First-principles data

r2SCAN+rVV10 run on CsAgThSe3 in Cmcm finished: CBM effective mass = 1.20 mₑ
DFT-r2SCAN run on Ra2SrTi3O9 in Cmm2 finished: CBM effective mass = 0.75 mₑ
DFT-r2SCAN run on RaSrP6 in Cm finished: CBM effective mass = 0.26 mₑ
r2SCAN+rVV10 run on monoclinic C10H6I2 in No. 9 finished: CBM effective mass = 2.30 mₑ
DFT-r2SCAN run on NdSeF in P4/nmm finished: CBM effective mass = 0.39 mₑ
DFT-r2SCAN run on AgScSe2 in Cm finished: CBM effective mass = 1.40 mₑ
DFT-r2SCAN run on rhombohedral SrPbAc2O6 in No. 146 finished: CBM effective mass = 0.58 mₑ
r2SCAN+rVV10 run on monoclinic BiTe2 in No. 12 finished: CBM effective mass = 0.17 mₑ
r2SCAN+rVV10 run on orthorhombic AlPSe2S2 in No. 16 finished: CBM effective mass = 1.50 mₑ
DFT-r2SCAN run on TlCdF3 in R3c finished: CBM effective mass = 0.64 mₑ
r2SCAN+U run on CuMnVO4 in Cmcm finished: CBM effective mass = 8.80 mₑ
DFT-r2SCAN run on tetragonal ThV4O12 in No. 142 finished: CBM effective mass = 6.50 mₑ
DFT-r2SCAN run on monoclinic BaSr3Np2N6 in No. 12 finished: CBM effective mass = 0.72 mₑ
r2SCAN+U run on BaTm2NiO5 in Immm finished: CBM effective mass = 0.73 mₑ
DFT-r2SCAN run on tetragonal NaPrCr2O8 in No. 119 finished: CBM effective mass = 1.30 mₑ
r2SCAN+U run on triclinic CrV3Sb2(PO4)6 in No. 1 finished: CBM effective mass = 45.00 mₑ
DFT-r2SCAN run on monoclinic BaPdIO6 in No. 5 finished: CBM effective mass = 3.40 mₑ
DFT-r2SCAN run on tetragonal Hf3Ni4As4 in No. 121 finished: CBM effective mass = 0.60 mₑ
DFT-r2SCAN run on KUO3Br in Cmcm finished: CBM effective mass = 20.00 mₑ
DFT-r2SCAN run on monoclinic Na4GeO3 in No. 9 finished: CBM effective mass = 1.60 mₑ
DFT-r2SCAN run on orthorhombic ErYMgS4 in No. 74 finished: CBM effective mass = 0.48 mₑ
r2SCAN+U run on hexagonal Na3Ce2(CO3)4F in No. 194 finished: CBM effective mass = 50.00 mₑ
DFT-r2SCAN run on orthorhombic Li3CuS2 in No. 72 finished: CBM effective mass = 0.39 mₑ
r2SCAN+rVV10 run on AgV2F12 in P-1 finished: CBM effective mass = 41.00 mₑ
DFT-r2SCAN run on monoclinic CsScV2O7 in No. 5 finished: CBM effective mass = 5.00 mₑ
DFT-r2SCAN run on orthorhombic BaCaTa2O7 in No. 71 finished: CBM effective mass = 0.59 mₑ
r2SCAN+U run on rhombohedral YBiNi2O6 in No. 146 finished: CBM effective mass = 0.55 mₑ
r2SCAN+rVV10 run on monoclinic Cs2CeCu2Se4 in No. 12 finished: CBM effective mass = 21.00 mₑ
r2SCAN+rVV10 run on monoclinic C7H7MgNO6 in No. 15 finished: CBM effective mass = 3.70 mₑ
r2SCAN+rVV10 run on monoclinic Rb2Zn2Te2S in No. 12 finished: CBM effective mass = 0.36 mₑ
DFT-r2SCAN run on cubic Ra2ZnIrO6 in No. 225 finished: CBM effective mass = 1.90 mₑ
r2SCAN+rVV10 run on rhombohedral CsErSe2 in No. 166 finished: CBM effective mass = 0.45 mₑ